Calculated properties

crystal  space group  method  result  experimental value
MgGa2Se2S2  R-3m  DFT-HSE06  calculated direct band gap 2.38 eV  -
Mg3BiSb  P2_1/m  DFT-HSE06  calculated direct band gap 0.69 eV; mass density 4.98 g/cm3; E_compound − E_competing phases 6 meV/atom  -
FeSi2  Cmce  DFT-HSE06  calculated direct band gap 1.69 eV  smallest direct gap 0.89 eV (β, single crystal, n-type, extrapolated to 0 K, photoconductivity)
CdAlSbS  R3m  DFT-HSE06  calculated direct band gap 1.03 eV  -
Cd4SeS3  Pmn2_1  DFT-HSE06  calculated direct band gap 2.04 eV  -
AgTiF6  P-1  DFT-HSE06  calculated direct band gap 3.08 eV; mass density 3.55 g/cm3; E_compound − E_competing phases -22 meV/atom  -
SrCaMgP2  Cmc2_1  r²SCAN+rVV10  calculated direct band gap 1.68 eV  -
LaAgOS  P4/nmm  DFT-HSE06  calculated direct band gap 2.38 eV  -
ZnAs  Pbca  DFT-HSE06  calculated direct band gap 1.37 eV  -
K3NaW2O8  C2/c  DFT-HSE06  calculated direct band gap 6.45 eV; mass density 4.24 g/cm3; E_compound − E_competing phases 3 meV/atom  -
Gd2AsO5  P-1  DFT-HSE06  calculated direct band gap 4.18 eV  -
Ba6Mo3O14  P3  r²SCANh  calculated direct band gap 1.15 eV; calculated band gap with SOC 1.10 eV; mass density 5.31 g/cm3; E_compound − E_competing phases 95 meV/atom  -
Y2Ti2O5S2  I4/mmm  DFT-HSE06  calculated direct band gap 1.98 eV; calculated band gap with SOC 1.93 eV  band gap 1.9 eV
Ca3HgO4  Pmmn  DFT-HSE06  calculated direct band gap 2.94 eV  -
MgHg3Se4  P-43m  DFT-HSE06  calculated direct band gap 0.76 eV  -
Lu2Hf2O7  C2/m  DFT-HSE06  calculated direct band gap 5.97 eV  -